1. Li2US3 (C2/m): PBEsol+U+SOC net magnetic moment μ 0.24 Bohr magnetons per atom